r2SCAN-D4//ωB97X-D3(BJ) gives GeF2⁻ formation by electron attachment to gas-phase GeOF2 with loss of a neutral oxygen atom (remark: not checked against measurements) a 0 K thermochemical threshold energy of 2.19 eV. DFT (r2SCAN) predicts that tetragonal SnO2 (P42/mnm) doped with 5.7×10²⁰ cm⁻³ Mo (2.08% of the Sn sites) (periodic charge-neutral doping, pristine r2SCAN lattice constants, SOC not included) (remark: not checked against measurements; dopant states pin the Fermi level, so the carrier count is an estimate) has a mean energy of the second-lowest majority-spin Mo d level in the conduction band (above the valence band edge) of 2.86 eV, a bottom of the second-lowest majority-spin Mo d level in the conduction band (above the valence band edge) of 2.86 eV, a top of the second-lowest majority-spin Mo d level in the conduction band (above the valence band edge) of 2.87 eV, a filling of the second-lowest majority-spin Mo d level in the conduction band of 0.0 % and a share on Mo of the second-lowest majority-spin Mo d level in the conduction band of 77 %. ωB97X-D3(BJ) gives gaseous TeO(OH)2⁺ (doublet, cation of: dihydroxooxotellurium) a charge on the Te atom from Hirshfeld population analysis (HPA) of 1.04 e, a net Hirshfeld charge on the single-atom oxygen ligand of the central tellurium of -0.07 e, a lowest Hirshfeld group charge among the hydroxyl ligands of 0.01 e, a highest Hirshfeld charge on an OH ligand of 0.02 e, a Te Hirshfeld spin population of 0.04 and a Hirshfeld spin population of the monatomic O ligand on the central Te of 0.92. LAK on r2SCAN geometries gives an In atom (bonded to 6 O; 3.71 Å from the defect) at an O vacancy holding one H (charge +1; as H on metal; the missing O was bonded to 3 In and 1 Ga; nearest metals Ga at 1.9 Å, In at 2.2 Å, In at 2.4 Å, In at 2.6 Å and Ga at 3.6 Å) in amorphous-phase InGaZnO4 (remark: such values missed their lab check, which had only other elements; a learned potential made the glass) an indium-115 quadrupolar coupling C_Q of 164 MHz. optB88-vdW//rev-vdW-DF2 gives the reaction 6 RuSi(s) + Si3H8(g) → 3 Ru2Si3(s) + 4 H2(g) (remark: not checked against measurements) an electronic energy of reaction of -2.64 eV, a Gibbs free energy change at 200 °C for gaseous reactants and products each at 1 bar of -4.00 eV, a Gibbs free energy change at 300 °C for gaseous reactants and products each at 1 bar of -4.25 eV and a Gibbs free energy change at 400 °C for gaseous reactants and products each at 1 bar of -4.50 eV. LAK on r2SCAN geometries predicts that an O atom (bonded to 3 In; to 4 In without the defect; 3.58 Å from the defect) at an O vacancy holding one H (charge -1; as H on metal; the missing O was bonded to 3 In; nearest metals In at 1.8 Å, In at 1.9 Å, In at 2.2 Å, In at 3.5 Å and In at 3.5 Å) in amorphous-phase In2O3 (remark: such values missed their lab check; a learned potential made the glass; it may ionize in a larger cell; metals trap two of the electrons, and in HSE06 such forms are almost never as stable as charge +1) has a ¹⁷O C_Q of 3.34 MHz. PBEsol ΔSCF on r2SCAN+rVV10 geometries gives a Si atom (in a molecule with no bond to the surface; bonded to 3 Cl and Si; one of 2 alike) of intact adsorbed Si2Cl6 on amorphous SiO2 with 4.1 OH per nm² (coverage 0.69 per nm²) (remark: its lab check passed, but had no case like this; one small patch, and a learned potential made the glass; the surface is metastable, as it has a lower form) a Si 2p3/2 BE (vs. E_vac of the adsorbate-free surface, one-point calibration to experiment) of 108.45 eV and a silicon 2p3/2 core-electron binding energy shift (ΔCEBE) from the same level in the substrate of -0.14 eV. hybrid DFT (HSE06) predicts that a Mn_Si center in 3C-SiC (No. 216) (remark: this method missed its lab check on levels) has a ZPL position for hole capture by a center of charge 0 of 1.15 eV, a relaxation energy for hole capture in charge state 0 of 0.35 eV, an average vibrational quantum for hole capture by a center of charge 0 of 78 meV, a S (Huang–Rhys, lower bound) for h⁺ capture at q = 0 of 4.4, a classical barrier for nonradiative hole capture in charge state 0 of 0.46 eV and a PL peak position for radiative hole capture by the 0 charge state of 0.80 eV. r2SCAN+rVV10 predicts that a free-standing (001) film of 10 cation layers cut from α-PbO2-type (Pbcn) GeO2 (indexed on a 4.3 × 5.3 × 4.8 Å cell, bare) (remark: not checked against measurements) has an average bond length in cation layer 1 from the surface (averaged over both surfaces) of 1.780 Å, an average bond length in cation layer 2 from the surface (averaged over both surfaces) of 1.883 Å, an average bond length in cation layer 3 from the surface (averaged over both surfaces) of 1.889 Å, an average bond length in cation layer 4 from the surface (averaged over both surfaces) of 1.891 Å and an average bond length in cation layer 5 from the surface (averaged over both surfaces) of 1.890 Å. ωB97M-V//ωB97X-D3(BJ) gives the gas-phase dissociative ionization e⁻ + AlH3(OH2) → AlH3 + H2O⁺ + 2 e⁻ (remark: not checked against measurements) a 0 K thermochemical threshold energy of 13.23 eV. DD-r2SCAN predicts that a N_Al center in AlN (aluminum nitride) (total magnetic moment 1 μB for q = -1 and 2 μB for q = -2) has a (−1/−2) double acceptor level above the valence band of 3.62 eV and a (−1/−2) double acceptor level below the conduction band of 3.03 eV. transition-state theory on r2SCAN+rVV10 predicts that the reaction F* + SiF3* → SiF4 (ligand's removal by a reducing agent's fragment; following SiF4 → SiF3* + F*; the grafted Si is bonded to one Ir of the surface) on bare Ir(111) (1.02 nm² cell) (remark: not checked against measurements) has a lg(k/s⁻¹) at 100 °C of 7.1, a lg(k/s⁻¹) at 200 °C of 8.2, a lg(k/s⁻¹) at 300 °C of 9.0 and a lg(k/s⁻¹) at 400 °C of 9.5. r2SCAN ΔSCF on r2SCAN+rVV10 geometries gives a surface Mo atom (bonded to 10 Mo, and to C and Pt of the adsorbate; 0.1 Å above the adsorbate-free surface's top heavy atom; one of 2 alike) beside the adsorbed product of the step Pt(MeCp)Me3 → Pt(MeCp)Me2* + Me* on uncovered (110) face of molybdenum (θ = 0.89 nm⁻²) (remark: its lab check passed, but had no case like this; the product may have lower forms) a Mo 3d5/2 binding energy (referenced to the Fermi level, calibrated to one measured line) of 227.88 eV, a molybdenum 3d5/2 core-electron binding energy shift (ΔCEBE) from the same level in the substrate of -0.02 eV, a Mo 3d5/2 CLS in the initial-state approximation, relative to the substrate peak of 0.05 eV and a final-state contribution to the Mo 3d5/2 core-level shift relative to the substrate peak of -0.07 eV. transition-state theory on optB88-vdW//r2SCAN+rVV10 predicts that the reaction Hf(OtBu)4 → Hf(OtBu)3* + OtBu* (Hf(OtBu)4 = tetrakis(tert-butoxo)hafnium) at a full inhibitor layer of bis(dimethylamino)dimethylsilane (bound by SiMe2(NMe2)2 → SiC4H12N* + C2H6N*; 1.3 per nm²) on bare W(110) (1.48 nm² cell, gas at 10 Pa) (remark: not checked against measurements; from a constrained structure, not a true saddle; the final products' energy is unknown; the inhibitors move aside, over an unknown barrier; with estimated vibrations) has a log₁₀ of the net reaction rate per surface site (s⁻¹) at 150 °C, side reactions ignored of -32.6, a log₁₀ of the net reaction rate per surface site (s⁻¹) at 250 °C, side reactions ignored of -27.8 and a log₁₀ of the net reaction rate per surface site (s⁻¹) at 350 °C, side reactions ignored of -24.5. r2SCAN+rVV10 gives Ni_4 cluster on an h-BN monolayer (energetically best mounded or standing shape) a closest Ni···Ni contact within the cluster of 2.24 Å, a shortest distance to a surface N atom of 2.00 Å, a cluster charge by Bader (QTAIM) partitioning of 0.34 e, a Hirshfeld-partitioned net spin moment on the supported cluster of 2.2 Bohr magnetons and an adhesion energy relative to the free cluster frozen in its supported geometry (positive = bound) of 2.02 eV. DFT (r2SCAN) predicts that the (111) surface plane of Co-Al compound CoAl (No. 221) (Al termination, Al site 1.52 Å deeper than the outermost atom, 16.3 Å slab with Co-terminated back face, cleaved at a 0.81 Å interplanar gap, geometry optimized with 1×1 periodicity) (remark: r2SCAN probably overstates the clean faces' magnetism) has an outward displacement from the ideal bulk position of 0.10 Å, a displacement parallel to the surface from the ideal bulk site of 0.00 Å, a net Bader charge of 1.88 e, a shortest aluminum-cobalt distance of 2.389 Å and an on-site magnetic moment m of 0.00 Bohr magnetons. r2SCAN+rVV10 gives a 5-layer stack of WSe2 in AbA CaC AbA BcB CbC stacking (site letters run upward through the stack, cations lowercase and anions uppercase) (remark: not checked against measurements) an electrostatic potential offset of layer 5 relative to layer 4 (averaged over each layer's atoms, layers labelled from the bottom) of -8.0 mV and a charge transfer (CT) in electrons from lower layer 4 to upper layer 5 of 0.08 ×10¹² cm⁻². DFT (r2SCAN) gives a nearest-neighbor Be_In–H_i pair in InP (indium phosphide) (charge 0, C3v symmetry, atom: the defect's Be, with 1 H and 3 P as neighbours) (remark: further local modes may be missing) a single-atom spring constant k_max along the stiffest direction with all other atoms clamped of 8.50 eV/Å², a second-largest eigenvalue of the single-atom Hessian (all other atoms frozen) of 8.50 eV/Å² and an on-site force constant along the softest direction (all other atoms fixed) of 3.01 eV/Å². transition-state theory on optB88-vdW//r2SCAN+rVV10 gives the reaction Mo(CO)6 → Mo(CO)5* + CO* (with further changes of bonds) on bare C54-TiSi2(001) (1.57 nm² cell, gas at 10 Pa) (remark: r2SCAN+rVV10 missed its lab check on sticking probabilities; includes a rearrangement of the surface; other bonds change too; the adsorbed molecule has a nearly broken bond; the slab has a lower form) an Arrhenius activation energy of the surface reaction starting from the adsorbed state at 250 °C of 0.40 eV, a log10 of the first-order rate constant for reaction of the adsorbed species, in s⁻¹, at 250 °C of 9.5 and a log10 of the site-normalised forward rate (s⁻¹) at 250 °C, reverse step neglected of 4.2. hybrid DFT (HSE06) predicts that a vacancy of S beside a vacancy of S across the layer in free-standing monolayer 1T-PtS2 (remark: a hybrid suits the metal reservoir poorly; not checked against measurements) has a neutral formation energy referenced to α-S of 4.47 eV, a neutral defect formation energy (Pt-rich) of 3.03 eV and a neutral defect formation energy (S-rich) of 4.47 eV. DD-PBE0 predicts that the O-site N dopant in amorphous InGaZnO (In/Ga/Zn = 2/3/1) (site average) (remark: a learned potential made the glass; not checked against measurements, and a related check on crystals missed; a single hole may be bound too weakly) has an effective electron–electron correlation energy U of -0.24 eV. PBEsol ΔSCF on r2SCAN+rVV10 geometries gives a Ga atom (in C2H6Ga; bonded to 2 C, and to Si of the surface) of the adsorbed product of the step Si-H* + GaMe3 → Si-GaMe2* + CH4 on H–Si(100)(2×1) with one Si–H bond per dimer atom (θ = 0.85 nm⁻²) (remark: its lab check passed, but had no case like this; its calibration, in a metal, may not carry over; the product may have lower forms) a Ga 2p3/2 BE (vs. E_vac of the adsorbate-free surface, one-point calibration to experiment) of 1121.68 eV. PBE0-D3(BJ)//ωB97X-D3(BJ) predicts that the gas-phase electron–CrOBr3 collision process yielding the CrBr3⁺ fragment ion, a neutral O atom and 2 free electrons (remark: not checked against measurements; a ground state's spin is unsure) has a 0 K thermochemical threshold energy of 13.47 eV. r2SCAN-D4//ωB97X-D3(BJ) predicts that the gas-phase reaction HfI4 + Si(NH2)4 → Hf(NHSi(NH2)3)I3 + HI (second reactant: a molecular model of an amino group; surface modeled: silicon nitride) (remark: not checked against measurements; the pair has a much lower bound form, so the molecule may stay on the site instead; the new group bends back onto the metal, which a surface may not allow) has a ΔH_rxn at 298 K of -16.6 kJ mol⁻¹. r2SCAN on an unrelaxed geometry taken from a crystal predicts that gaseous Mo2Cl10 (from the crystal with space group Pnma, 4 formula units per primitive cell) has an energy of the broken-symmetry S = 0 state relative to the S = 1 state of 0.0 kJ/mol, an energy of the S = 0 state relative to the S = 1 state of 72 kJ/mol, an energy of the S = 2 state relative to the S = 1 state of 174 kJ/mol and an energy of the S = 3 state relative to the S = 1 state of 347 kJ/mol. PBEsol + a Boltzmann-Landauer line model gives a polycrystalline fcc Cu interconnect line with no liner (aspect ratio 2, 295 K, diffuse walls, grain length = line width) (remark: not checked against measurements; some of the line model's inputs missed their lab checks; the grain boundaries' resistance may not be converged; the grain boundaries' resistance may depend on the cell) a linear resistance (R per unit length) of the line in a 8 nm wide trench of 771 Ω/μm, a linear resistance (R per unit length) of the line in a 10 nm wide trench of 411 Ω/μm, a linear resistance (R per unit length) of the line in a 15 nm wide trench of 134 Ω/μm, a linear resistance (R per unit length) of the line in a 20 nm wide trench of 61.4 Ω/μm and a linear resistance (R per unit length) of the line in a 50 nm wide trench of 5.80 Ω/μm. rev-vdW-DF2 predicts that the Si-terminated CoSi2(111) slab with C substituted at one Si site 1.5 Å below the surface (remark: this method missed its lab check on pure metals; the thin clean slab is slightly more stable with its upper planes slid; a whole plane shifted sideways, so it may depend on the slab's size; reference state: a whole plane shifted sideways, so it may depend on the slab's size) has an energy of the impurity at this site relative to the same kind of site 6.1 Å deep (negative means more stable here) of -0.10 eV. LAK on r2SCAN geometries predicts that a Ga atom (bonded to 4 O at 1.86 to 1.90 Å) in amorphous Ga2O3 (defect-free, quenched sample 1) (remark: such values missed their lab check; a learned potential made the glass) has a ⁷¹Ga quadrupole coupling constant (C_Q) of 14.4 MHz. r2SCAN-D4//ωB97X-D3(BJ) gives the gas-phase dissociative electron attachment e⁻ + Co(CO)2(NO)(OH2) → Co(CO)(NO)(OH2)⁻ (as loosely held pieces) + CO (remark: not checked against measurements) a 0 K thermochemical threshold energy of 0.58 eV. HISS gives hydrogen interstitial (H_i) in a-In-Ga-Zn-O with In:Ga:Zn = 3:2:1 (N = 174 atoms, sample 6, EF − E_CBM = 0, with respect to ½H2) (remark: a learned potential made the glass; the activation energy is too high, to judge by measurements) a formation energy of the most stable site plus percolation barrier for migration, charge +1 of 0.54 eV. ωB97M-V//ωB97X-D3(BJ) predicts that the gas-phase dissociation Hf(NEt2)2⁺ (rearranged) → Hf(NEt2)⁺ + NEt2 (remark: not checked against measurements) has a 0 K dissociation energy of 4.27 eV. LAK on r2SCAN geometries gives an O atom (bonded to 3 Ga; 2.73 Å from the defect) at interstitial H (charge +1; as a hydroxyl; nearest metals Ga at 2.3 Å, Ga at 2.4 Å, Ga at 2.5 Å, Ga at 2.5 Å and Ga at 3.1 Å) in amorphous Ga-Zn oxide (Ga:Zn = 5:1) (remark: such values missed their lab check; a learned potential made the glass) a ¹⁷O C_Q of 5.73 MHz.